First-principles data

decomposition of surface-bound MoI4 to surface-bound MoI3 and I on Mo(110) with 10.7 coadsorbed H atoms per nm², A = 1.12 nm² | optB88-vdW//rev-vdW-DF2 (remark: the same calculation in rev-vdW-DF2 missed its lab check on clean surfaces' barriers; the barrier may be too high, as the path starts above the reactants' lowest state; any barrier to entering the layer is left out) | energy of the transition state relative to the gas-phase reactant -4.65 eV
O2(ads) → 2 O(ads) on acac-covered Rh(211) (1.7 ligands nm⁻²), 1.78 nm² cell, acac: acetylacetonate | r2SCAN+rVV10//rev-vdW-DF2 (remark: the same calculation in rev-vdW-DF2 missed its lab check on clean surfaces' barriers; any barrier to entering the layer is left out; the slab's lower magnetic state isn't used) | energy of the transition state relative to the gas-phase reactant -1.91 eV
Ir(CH2CHCH2)(CO)3* → Ir(CO)3* + CH2CHCH2* on NH/Ir(211) (NH precoverage = 7.7 nm⁻²), A = 1.82 nm² | r2SCAN+rVV10//rev-vdW-DF2 (remark: the same calculation in rev-vdW-DF2 missed its lab check on clean surfaces' barriers; the barrier may be far too high, as the path may not begin at the reactant's lowest pose) | energy of the transition state relative to the gas-phase reactant -2.75 eV | energy of the transition state less that on the clean surface, both relative to the gas 1.64 eV
the reaction Ru(dmpd)2* → Ru(CH3C(CH)CHC(CH2)CH3)(dmpd)* + H* on Ru(0001) precovered with 1.3 dmpd per nm², 1.59 nm² cell, dmpd: 2,4-dimethylpentadienyl | rev-vdW-DF2 (remark: this method missed its lab check on clean surfaces' barriers; any barrier to entering the layer is left out) | energy of the transition state relative to the gas-phase reactant -0.69 eV
reaction Pt(CH3)3(Cp)* → Pt(CH2)(CH3)2(Cp)* + H* on Si-terminated PtSi(011) (axes b < a < c) precovered with 17.7 Pt per nm², A = 1.58 nm² | optB88-vdW//rev-vdW-DF2 (remark: the same calculation in rev-vdW-DF2 missed its lab check on clean surfaces' barriers; the barrier may be far too high, as the path may not begin at the reactant's lowest pose) | energy of the transition state relative to the gas-phase reactant -1.26 eV
TaCl5(ads) → TaCl4(ads) + Cl(ads) on TaSi2(10-12) (Si termination, Si precoverage 11.8 nm⁻²), A = 1.53 nm² | optB88-vdW//rev-vdW-DF2 (remark: the same calculation in rev-vdW-DF2 missed its lab check on clean surfaces' barriers) | energy of the transition state relative to the gas-phase reactant -1.31 eV | energy of the transition state less that on the clean surface, both relative to the gas 0.08 eV